{"compound": "NiAs-type CrSb", "space_group": "P6₃/mmc", "system": "ferromagnetic", "method": "PW91", "net spin moment [μB per atom]": 1.38}
{"compound": "AlIn3N4", "space_group": "Pmm2", "method": "PBE+D3(BJ)", "mean atomic volume [Å3/atom]": 15.2}